Calculated properties

r²SCAN with half a core hole predicts that the O atom (of those within 4 Å) whose 1s level changes most at an O vacancy (charge 0) in a-InGaZnO4 (cooling rate 270 K/ps) (remark: such values missed their lab check; a learned potential made the glass; some sites may ionize in a larger cell; some sites aren't minima in HSE06; some sites include a lasting rearrangement of the glass) has a scatter (1σ) of the shift of the centroid of the O K-edge absorption (over 32 sites) of 0.21 eV, a shift of the centroid of the O K-edge absorption (relative to the same atom without the defect, mean over the 3 sites where it's bonded to 2 Ga and 1 Zn) of 0.10 eV, a shift of the centroid of the O K-edge absorption (relative to the same atom without the defect, mean over the 3 sites where it's bonded to 2 In, 1 Ga and 1 Zn) of -0.11 eV, a shift of the centroid of the O K-edge absorption (relative to the same atom without the defect, mean over the 3 sites where it's bonded to 2 In and 2 Zn) of -0.12 eV, a shift of the centroid of the O K-edge absorption (relative to the same atom without the defect, mean over the 4 sites where it's bonded to 3 In) of -0.10 eV and a shift of the centroid of the O K-edge absorption (relative to the same atom without the defect, mean over the 3 sites where it's bonded to 1 In, 1 Ga and 1 Zn) of -0.17 eV. HSE06 predicts that the complex formed by Sn on the Hf site and N at an interstitial site in monoclinic HfO2 (charge 0, spin 1/2, about C1 symmetry, nucleus: N with 1 O at 1.32 Å, 1 Sn at 2.09 Å and 2 Hf at 2.25 to 2.41 Å, part of the defect and with the most spin) has an isotropic ¹⁴N hyperfine coupling a of 18.6 MHz, an axial ¹⁴N hyperfine coupling b (A∥ = a + 2b) of 28.9 MHz, a net spin on the atom (in its Voronoi cell) of 0.539 electrons, a net s spin on the atom (in its PAW sphere) of 0.013 electrons and a net p spin on the atom (in its PAW sphere) of 0.360 electrons. r²SCAN+rVV10 gives the ligand transfer O* + PCl3 → O-PCl2* + Cl*, which hands Cl to a top Ti atom (originally bonded to 5 O) on bare rutile TiO2(110) (1.15 nm² cell) (remark: its electronic state is in doubt; other bonds change too; sensitive to the slab's thickness; the saddle covers only a later part of the step; the surface has already gained unpaired spins) a zero-point correction to the activation barrier (from the adsorbed state) of 0.00 eV. HISS predicts that interstitial H defect near the a-Al2O3/β-Ga2O3 interface with (-201) orientation (0.2 Å into the β-Ga2O3 from interface 1, bonded to 1 O at charge +1, bonded to 3 Al at charge -1, Fermi level at the VBM of β-Ga2O3, against H2 molecules) (remark: one site in one model; its depth differs with its charge; not checked against measurements) has a formation energy (charge +1) of -4.16 eV. r²SCAN predicts that Al substituting for W at the coincidence interface of tetragonal WSi2(110) with Ti-terminated TiN(111) (substituting on the most compressed W site, one solute atom per 0.71 nm², matched at 4:9 surface cells, rotated by 0.2°, TiN strained by 1.2% and 0.4%) (remark: not checked against measurements; an idealized interface, with no sites tried inside the TiN) has a segregation energy from a substitutional site in bulk WSi2 (negative if bound) of -0.29 eV. harmonic transition-state theory on rev-vdW-DF2 predicts that the reaction MoBr4* → MoBr3* + Br* on Si-terminated Mo5Si3(110) (remark: this method missed its lab check on barriers; it probably has a faster way to split; no saddle was found on the path) has a log10 of the forward rate constant in s⁻¹ (200 °C) of 9.0, a log10 of the forward rate constant in s⁻¹ (300 °C) of 9.8, a log10 of the forward rate constant in s⁻¹ (400 °C) of 10.3, a log10 of the backward rate constant in s⁻¹ (300 °C, per site at unit coverages) of -9.1 and a log10 of the reaction probability per collision from the gas (300 °C) of 0.0. harmonic transition-state theory on rev-vdW-DF2 predicts that the reaction SiCl4* → SiCl3* + Cl* on Ni-terminated δ-Ni2Si(100) (axes b < a < c) precovered with 5.7 Cl per nm² (1.05 nm² cell) (remark: this method missed its lab check on clean surfaces' barriers; DFT didn't follow the whole path; may be too fast, as any rise to the separated fragments isn't counted) has a log10 of the forward rate constant in s⁻¹ (200 °C) of 4.4, a log10 of the forward rate constant in s⁻¹ (300 °C) of 5.7 and a log10 of the forward rate constant in s⁻¹ (400 °C) of 6.6. r²SCAN gives a Zn atom (bonded to 4 O; 3.31 Å from the defect) at an O vacancy holding one H (charge +1; as H on metal; the missing O was bonded to 1 In and 2 Zn; nearest metals Zn at 1.7 Å, Zn at 1.9 Å, In at 2.2 Å, Zn at 3.3 Å and Zn at 3.5 Å) in amorphous indium zinc oxide with an atomic In:Zn ratio of 1:1 (remark: such values missed their lab check; a learned potential made the glass) a quadrupole coupling C_Q of ⁶⁷Zn of 16.4 MHz and a field-gradient asymmetry η of 0.37. HSE06 predicts that the complex formed by Ga on the Sn site and N on the O site in rutile SnO2 (charge -1, spin 1/2, about C2v symmetry, nucleus: Sn with 6 O at 2.04 to 2.07 Å, 4.76 Å from the atom with the most spin) has a net spin on the atom (in its Voronoi cell) of -0.001 electrons and a net s spin on the atom (in its PAW sphere) of -0.001 electrons. r²SCAN ΔSCF on r²SCAN+rVV10 geometries gives a surface Si atom (bonded to 3 Co and 3 Si, and to Cl of the adsorbate; level with the adsorbate-free surface's top heavy atom; one of 2 alike) beside intact adsorbed AlMeCl2 on (111)-oriented CoSi2 with a bare surface ending in the atomic planes Si, Co, Si (0.91 nm⁻² coverage) (remark: its lab check passed, but had no case like this; at best metastable, as a reacted form is lower) a core-level Si 2p3/2 binding energy (from the Fermi level, calibrated to one measured line) of 99.58 eV, a core-level Si 2p3/2 binding-energy shift (relative to the substrate's own line) of 0.19 eV, an initial-state part of the Si 2p3/2 shift (relative to the substrate's own line) of 0.27 eV and a final-state (screening) part of the Si 2p3/2 shift (relative to the substrate's own line) of -0.08 eV. harmonic transition-state theory on RPBE//rev-vdW-DF2 predicts that the reaction Ru(Me-amd)2(CO)2* → Ru(Me-amd)(CO)2* + Me-amd* on Ru(0001) precovered with 15.7 Zn per nm² (1.59 nm² cell, Me-amd: N,N'-dimethylacetamidinate) (remark: DFT didn't follow the whole path; may be too fast, as any rise to the separated fragments isn't counted) has a log10 of the reaction probability per collision from the gas (300 °C) of -25.0. transition-state theory with Eckart tunneling on CCSD(T)//ωB97X-D3(BJ) predicts that the gas-phase protolysis AlH(CH3)2 + PH3 → AlH(CH3)(PH2) + CH4 (remark: the same calculation in ωB97M-V missed its lab check on rates) has a log10 of the rate constant in cm³ molecule⁻¹ s⁻¹ (100 °C, high-pressure limit) of -26.5, a log10 of the rate constant in cm³ molecule⁻¹ s⁻¹ (200 °C, high-pressure limit) of -23.8, a log10 of the rate constant in cm³ molecule⁻¹ s⁻¹ (300 °C, high-pressure limit) of -21.9 and a log10 of the rate constant in cm³ molecule⁻¹ s⁻¹ (400 °C, high-pressure limit) of -20.6. TASK gives an O vacancy with added NH near the interface of orthorhombic HfO2(100) on amorphous SiO2 (0.7 Å from interface 1, on the orthorhombic HfO2 side) (remark: one site in one model; a metastable level in HSE06; the passivant doesn't stay bonded at the defect; its depth differs with its charge; the same calculation in HSE06 missed its lab check) a transition level above valence band of orthorhombic HfO2 (+4/+3) of 1.95 eV, a transition level above valence band of orthorhombic HfO2 (+3/+2) of 1.58 eV and a transition level above valence band of orthorhombic HfO2 (+2/+1) of 1.74 eV. r²SCAN with half a core hole gives an O atom (neighbours In at 2.12 Å (which has 5 O), In at 2.12 Å (6 O), Ga at 2.13 Å (5 O), In at 2.20 Å (6 O)) in amorphous In-Ga oxide (In:Ga = 1:2) (defect-free, quenched sample 5, 1 eV broadening, energy scale calibrated to ZnO's measured peak) (remark: not checked against measurements; a learned potential made the glass) a peak cross-section of the O K-edge absorption (1st of 4 peaks) of 0.93 Mb, a peak cross-section of the O K-edge absorption (2nd of 4 peaks) of 0.79 Mb, a peak cross-section of the O K-edge absorption (3rd of 4 peaks) of 0.86 Mb and a peak cross-section of the O K-edge absorption (4th of 4 peaks) of 1.01 Mb. r²SCAN gives the complex formed by Ga on the Hf site and a vacant O site in ordered Hf0.5Zr0.5O2 (Pc, monoclinic) (polar orthorhombic phase, Hf and Zr in alternate (001) planes, charge -3, on the O site with 2 Hf at 2.04 to 2.14 Å and 1 Zr at 2.17 Å, atom: Ga with 2 O at 1.99 to 2.05 Å, 1 Hf at 2.81 Å and 1 Zr at 2.90 Å, part of the defect) a Bader charge of Ga (ground state) of 0.32 e. PBEsol gives the band of the O-H stretch of weakly hydrogen-bonded OH bonded to Si (the lower in wavenumber of 2 such; one mode per cell) at the reacting site after the step O-MoOCl3* + H2O → O-MoOCl2(OH)* + HCl (earlier: MoOCl4 binds at O-H and loses Cl as HCl) on (101) surface of α-cristobalite SiO2 with 4.9 Q³ silanols/nm² (1.6 nm² per periodic cell) (remark: not checked against measurements; the product may have lower forms; rough, from few k-points) an infrared intensity (per cell, summed over both in-plane directions) of 43 km/mol. r²SCAN+rVV10 gives the etch step CF4(g) → CF3 (on 2 Zr) + F (on 1 Zr) (CF4 breaking its C-F bond) on ZrN(100) at zero adsorbate coverage (1.36 nm² slab cell) (remark: not checked against measurements; its electronic state is in doubt) an activation barrier (from the adsorbed state) of 0.67 eV, a transition-state energy (relative to the separated reactants) of 0.33 eV, a reverse barrier of 4.11 eV and an overall barrier (largest rise from any state to a later one) of 0.67 eV. rev-vdW-DF2//r²SCAN+rVV10 predicts that the etch step (*C)3Si• + Cl2(g) → (*C)3SiCl + Cl(g) (the dangling bond taking Cl from Cl2) on 4H-SiC(0001) with a monolayer of H (one on each outermost Si atom) (A_cell = 0.98 nm²) (remark: not checked against measurements; on the hexagonally stacked one of this polytype's two terraces; without the halogen atom's spin-orbit coupling) has a reaction energy (from the separated reactants to the separated products) of -2.00 eV and a reaction energy (from the separated reactants to the adsorbed products, before desorption) of -2.38 eV. PBEsol predicts that C on the O site in α-Al2O3 (neutral defect with 2 unpaired electrons) has a distance from C to Al (the 2 nearest Al) of 1.93 Å, a stretching force constant between C and Al (the 2 nearest Al) of 11.3 eV/Å², a distance from C to Al (the 3rd to 4th nearest Al) of 2.08 Å and a stretching force constant between C and Al (the 3rd to 4th nearest Al) of 4.2 eV/Å². PBEsol on HSE06 geometries gives the complex formed by B on the Ga site and a vacant Ga site in zinc-blende GaAs (0 charge state, S = 3/2, symmetry close to Cs) (remark: the ground state is unsure; not a gapped ground state in this method) a net spin on all the As atoms of 2.48 electrons, a net spin on all the B atoms of 0.02 electrons and a net spin on all the Ga atoms of 0.50 electrons. r²SCAN+rVV10 with HSE06 band edges predicts that Mo at an interstitial site in cubic CdTe (under the most favourable growth conditions for the dopant, Δμ_Mo = 0 eV relative to the elemental phase) (remark: a lower state may be missing; not checked against measurements) has a formation energy with Fermi level at valence band top (charge +2) of 1.91 eV, a formation energy with Fermi level at valence band top (charge +1) of 2.55 eV and a formation energy with Fermi level in mid gap of 3.33 eV. ωB97X-D3(BJ) gives the reactant complex of the gas-phase ligand exchange Ir(Me-amd)(CO)2 + AlH3 → IrH(CO)2 + AlH2(Me-amd) (singlet; Me-amd: N,N'-dimethylacetamidinate) a Al-N distance (bond that the reaction forms) of 2.03 Å and a Al-N Mayer bond order (bond that the reaction forms) of 0.49. LDA gives monoclinic (P21/c) HfO2 with La on 12.5% of the cation sites and compensating vacancies on 3.12% of the O sites (clamped to the polar phase's (001) plane at +2% biaxial strain, in its own lowest orientation, one quasi-random Hf28La4O62 cell) (remark: not checked against measurements; the polar phase is strongly distorted) an energy relative to the polar Pca21 film of -30.1 meV per formula unit. LC-ωPBE-D3(BJ)/SMD//B3LYP-D4 predicts that the aqueous oxidation of the Si-B bond of SiH2(OH)-BH3⁻ (a cluster model of boron-doped silicon) by H2O2 with F⁻ (3 more explicit waters, c(etchant) = 1 mol/L, etchant preassembled, oxidation in one step) (remark: this method missed its lab check; continuum solvation is poor at so high a charge) has a Gibbs energy barrier at 25 °C (largest rise from the reactants or any minimum reached first) of 151.7 kJ/mol and a log10 of the Eyring rate per bond in s⁻¹ (25 °C, 1 mol/L of preassociated etchant) of -13.8.